Simulation summary

r2SCAN run on MnCu3 [P4/mmm], (110) slab finished: E_vac − E_F = 4.21 eV
r2SCAN run on Rh2H3 [R-3c], (10-14) surface finished: E_vac − E_F = 5.30 eV
HSE06 run on Cs5SnBi2P [P21/c] finished: calculated direct gap E_g^dir = 0.91 eV, bandgap calculated with spin–orbit coupling (SOC) = 0.57 eV
HSE06 run on GaHfNbO6 [I-4] finished: magnetization M = 0.00 μB/atom